According to DFT-PBEsol, tetragonal MgTi2Pd3 (P4/mmm, no. 123) has an average DOS within approximately ±0.2 eV of the Fermi level of 1.009 states/eV per atom, a G_Hill of 54.90 GPa, a Young's modulus (Voigt–Reuss–Hill average) of 145.9 GPa, an elastic stiffness c11 of 200.4 GPa, an elastic stiffness c12 of 91.69 GPa and an elastic stiffness c13 of 122.3 GPa.

At the DFT-HSE06 level, hexagonal ZrAuIn (P63mc, no. 186) shows an average DOS within approximately ±0.2 eV of the Fermi level of 0.213 states/eV per atom.

At the DFT-HSE06 level, tetragonal SrRuGa (P4/nmm, no. 129) shows an average DOS within approximately ±0.2 eV of the Fermi level of 0.298 states/eV per atom.

At the DFT-HSE06 level, Ag2Sb (C2/c) shows an average DOS within approximately ±0.2 eV of the Fermi level of 0.374 states/eV per atom.

At the r2SCAN+rVV10 level, tetragonal SrPt2In2 (I4/mmm, no. 139) shows an average DOS within approximately ±0.2 eV of the Fermi level of 0.478 states/eV per atom.

At the TM level, rhombohedral Pb2GeSi2 (R-3m, no. 166) shows an average DOS within approximately ±0.2 eV of the Fermi level of 0.301 states/eV per atom.

According to WC, 1T-PdSe2 (P-3m1, no. 164) (under uniaxial strain of +2% in the [0001] direction, other dimensions fixed) has an average DOS within approximately ±0.2 eV of the Fermi level of 0.412 states/eV per atom and a Fermi-surface average of v_F of 4.854 10⁵ m/s.

According to WC, TaPd (P4/mmm) has an average DOS within approximately ±0.2 eV of the Fermi level of 0.754 states/eV per atom and a Fermi-surface average of v_F of 5.109 10⁵ m/s.

According to rVV10, A15 V3Ge (Pm-3n, no. 223) (-0.5% [001] uniaxial strain) has an average DOS within approximately ±0.2 eV of the Fermi level of 1.577 states/eV per atom, a strain energy of 0.163 meV atom⁻¹ and an applied uniaxial stress (σ > 0 for tension) of -0.794 GPa.

At the HISS level, tetragonal CaAgCuSi2 (I-4m2, no. 119) (P = 1.5 GPa) shows an average DOS within approximately ±0.2 eV of the Fermi level of 0.236 states/eV per atom.

At the DFT (LDA) level, Hf3Cu (P4/mmm) (on the lattice of Hf3Pd) shows an average DOS within approximately ±0.2 eV of the Fermi level of 0.962 states/eV per atom and a Fermi-surface average of v_F of 3.118 10⁵ m/s.

At the optB88-vdW level, orthorhombic Ti4Si3Pt (Cmmm, no. 65) shows an average DOS within approximately ±0.2 eV of the Fermi level of 0.642 states/eV per atom.

According to DFT-PBEsol, orthorhombic Nb2PdSi2 (Immm, no. 71) has an average DOS within approximately ±0.2 eV of the Fermi level of 0.337 states/eV per atom, a G_Hill of 113.0 GPa, a Young's modulus (Voigt–Reuss–Hill average) of 287.1 GPa, a VRH Poisson's ratio of 0.271, a longitudinal acoustic velocity (polycrystalline average) of 6.825 km/s and a shear sound speed (polycrystalline) of 3.827 km/s.

At the DFT-PBEsol level, rhombohedral BePb4S5 (R-3m, no. 166) shows an average DOS within approximately ±0.2 eV of the Fermi level of 0.045 states/eV per atom.

According to LDA (VWN), tetragonal Hf2MoSb (P4/mmm, no. 123) has an average DOS within approximately ±0.2 eV of the Fermi level of 0.707 states/eV per atom and a Fermi-surface average of v_F of 4.191 10⁵ m/s.

At the r2SCAN+D3(BJ)-ATM level, TiAlO3 (R-3) (+0.5% biaxial strain in the (0001) plane) shows an average DOS within approximately ±0.2 eV of the Fermi level of 0.393 states/eV per atom, a spin polarisation near the Fermi level of 100 %, a maximum local spin moment of 0.731 μ_B, a strain energy of 0.695 meV atom⁻¹ and an average in-plane stress (tensile positive) of 2.267 GPa.

According to PBEsol+SOC, hexagonal Ta3Ti2CN4 (P-6m2, no. 187) (fixed Ta3V2CN4 cell) has an average DOS within approximately ±0.2 eV of the Fermi level of 0.527 states/eV per atom, a maximum local spin moment of 0.126 μ_B and a largest orbital moment magnitude on any atom of 0.003 μ_B.

At the vdW-DF-cx level, tetragonal Ta2HfVN4 (P4mm, no. 99) (fixed Ta2NbVN4 cell) shows an average DOS within approximately ±0.2 eV of the Fermi level of 0.475 states/eV per atom.

At the DFT-r2SCAN level, cubic MgScIrNi (F-43m, no. 216) shows an average DOS within approximately ±0.2 eV of the Fermi level of 0.358 states/eV per atom, a Fermi-surface average of v_F of 4.338 10⁵ m/s, a G_Hill of 52.36 GPa, a Young's modulus (Voigt–Reuss–Hill average) of 139.4 GPa, an elastic stiffness c11 of 175.9 GPa and an elastic stiffness c12 of 118.2 GPa.

According to DFT (LDA), trigonal W5Mo (P-3m1, no. 164) has an average DOS within approximately ±0.2 eV of the Fermi level of 0.504 states/eV per atom.

At the r2SCAN+D3(BJ)-ATM level, rhombohedral Hf2ZnN (R-3m, no. 166) (-1.2% isotropic strain within the (0001) plane) shows an average DOS within approximately ±0.2 eV of the Fermi level of 0.357 states/eV per atom, a strain energy of 4.313 meV atom⁻¹ and an average in-plane stress (tensile positive) of -3.784 GPa.

At the DFT-r2SCAN level, tetragonal Ta3Au2 (I4/mmm, no. 139) shows an average DOS within approximately ±0.2 eV of the Fermi level of 0.584 states/eV per atom.

At the r2SCAN+rVV10 level, tetragonal Rh2NiZn4 (I4/mmm, no. 139) shows an average DOS within approximately ±0.2 eV of the Fermi level of 0.179 states/eV per atom.

At the revTPSS level, orthorhombic CaNiC2 (Amm2, no. 38) shows an average DOS within approximately ±0.2 eV of the Fermi level of 0.158 states/eV per atom and a Fermi-surface average of v_F of 1.951 10⁵ m/s.

According to r2SCAN+SOC, orthorhombic Mo2Ru3Ag2Rh (Amm2, no. 38) has an average DOS within approximately ±0.2 eV of the Fermi level of 0.694 states/eV per atom.

At the DFT-r2SCAN level, Pd5SbGe (P4/mmm) shows an average DOS within approximately ±0.2 eV of the Fermi level of 0.349 states/eV per atom.

At the DFT-PBEsol level, hexagonal LaNi2Al3 (P6/mmm, no. 191) shows an average DOS within approximately ±0.2 eV of the Fermi level of 0.662 states/eV per atom, a G_Hill of 63.25 GPa, a Young's modulus (Voigt–Reuss–Hill average) of 159.6 GPa, an elastic stiffness c11 of 184.4 GPa, an elastic stiffness c12 of 62.14 GPa and an elastic stiffness c13 of 79.79 GPa.

At the DFT-r2SCAN level, InGe2Te3 (P-3m1) shows an average DOS within approximately ±0.2 eV of the Fermi level of 0.319 states/eV per atom, a direction-averaged ω_p of 4.169 eV, a free-carrier plasma energy in the ab plane of 3.990 eV, a ħω_p,c of 4.506 eV, an orientation-averaged ρλ product of 22.57 10⁻¹⁶ Ω m² and a product of resistivity and electron mean free path in the ab plane of 24.47 10⁻¹⁶ Ω m².

At the DFT (LDA) level, cubic InS (Fm-3m, no. 225) shows an average DOS within approximately ±0.2 eV of the Fermi level of 0.492 states/eV per atom and a Fermi-surface average of v_F of 7.873 10⁵ m/s.

According to DFT (LDA), trigonal GaBNSb (P3m1, no. 156) (+3.6% (0001) biaxial strain, out-of-plane dimension fixed) has an average DOS within approximately ±0.2 eV of the Fermi level of 0.144 states/eV per atom, a strain energy of 33.07 meV atom⁻¹ and an average in-plane stress (tensile positive) of 9.289 GPa.

According to HSEsol, cubic ScCu4Al (F-43m, no. 216) has an average DOS within approximately ±0.2 eV of the Fermi level of 0.093 states/eV per atom.

According to PBEsol+U+SOC, CeIrSi3 (I4mm) (on the lattice of LuIrSi3) has an average DOS within approximately ±0.2 eV of the Fermi level of 1.185 states/eV per atom.